Computed values

Q: What does r2SCAN meta-GGA give for a C-for-O substitution in monoclinic hafnia (q = -2, 4-fold coordinated O site, host O–Hf bond lengths 2.14–2.25 Å)?
A: The average Bader charge of 3 Hf atoms 2.1 Å from the defect center is 2.50 e, the q_Bader(Hf) for one atom 2.2 Å from the defect center is 2.51 e, the q_Bader(O) for one atom 2.6 Å from the defect center is -1.29 e, the average Bader charge of 2 O atoms 2.7 Å from the defect center is -1.35 e, the average Bader charge of 2 O atoms 2.8 Å from the defect center is -1.35 e and the average Bader charge of 3 O atoms 3.0 Å from the defect center is -1.29 e.

Q: What does scalar-relativistic r2SCAN give for the Ti–Lu pair (neutral atoms, isolated) (most stable electronic state found, E = 0 for the dissociated atoms) (remark: not checked against measurements)?
A: The interatomic potential energy U(r) at r = 0.3 Å is 8797.5 eV, the interatomic potential energy U(r) at r = 0.35 Å is 5852.9 eV, the interatomic potential energy U(r) at r = 0.4 Å is 3990.3 eV, the interatomic potential energy U(r) at r = 0.45 Å is 2767.7 eV, the interatomic potential energy U(r) at r = 0.5 Å is 1967.8 eV and the interatomic potential energy U(r) at r = 0.6 Å is 1066.3 eV.

Task: estimate the HSE06 on r2SCAN geometries result for an O atom (neighbours Zn at 1.97 Å (which has 4 O), Ga at 2.02 Å (5 O), In at 2.13 Å (5 O), In at 2.17 Å (4 O); 3.69 Å from the defect) at an O vacancy (charge +1; the missing O was bonded to 2 In and 2 Zn; nearest metals In at 2.3 Å, In at 2.3 Å, Zn at 2.7 Å, Zn at 3.1 Å and In at 3.7 Å) in amorphous In-Ga-Zn-O (In:Ga:Zn = 2:1:2) (remark: not checked against measurements; a learned potential made the glass; it may ionize in a larger cell; this form is never the stable one in HSE06).
Answer: A_iso(¹⁷O) -54.5 MHz, smallest-magnitude principal value of the ¹⁷O hyperfine tensor -48.4 MHz, principal value of A(¹⁷O) with the second-largest magnitude -48.5 MHz and largest-magnitude ¹⁷O A-tensor principal component -66.7 MHz

Q: What does PBE0-D3(BJ)//ωB97X-D3(BJ) give for the gas-phase ion-pair formation e⁻ + IrCp(PMe3) → Ir(PMe3)⁺ + Cp⁻ + e⁻ (remark: not checked against measurements)?
A: The thermochemical threshold at 0 K is 7.98 eV.

Task: estimate the PBE0-D3(BJ) result for gaseous Al(C2H5)2(CH3O).
Answer: dipole moment μ 0.98 D, HOMO level -6.98 eV, calculated frontier orbital energy gap 6.58 eV, zero-point vibrational energy 449.2 kJ/mol and standard molar entropy at 298 K 443 J/(mol K)

Q: What does transition-state theory on optB88-vdW//r2SCAN+rVV10 give for MoO2Cl2 adsorbed on a full inhibitor layer of phenol (bound by phenol → C6H5O* + ½ H2; 2.6 per nm²) on bare Mo(110) (1.54 nm² cell) (remark: not checked against measurements; with estimated vibrations)?
A: The lg(k_des/s⁻¹), molecular desorption, T = 250 °C is 12.7.

Task: estimate the LAK on r2SCAN geometries result for an O atom (bonded to 3 Ga; 3.55 Å from the defect) at an O vacancy holding two H (charge 0; as two H on metals; the missing O was bonded to 1 In, 2 Ga and 1 Zn; nearest metals Zn at 1.9 Å, Ga at 2.0 Å, In at 2.2 Å, Ga at 3.0 Å and Ga at 3.2 Å) in amorphous In-Ga-Zn-O (In:Ga:Zn = 1:2:1) (remark: such values missed their lab check; a learned potential made the glass; includes a lasting rearrangement of the glass).
Answer: C_Q (e²qQ/h) of ¹⁷O 4.25 MHz

Task: estimate the r2SCAN with HSE06 band edges result for interstitial Na in zinc orthostannate (P4_122) (atoms exchanged with reservoirs of the pure elements) (remark: a lower state may be missing; not checked against measurements).
Answer: defect formation enthalpy with the Fermi energy at midgap -0.92 eV and lowest-formation-energy charge state at midgap 1 e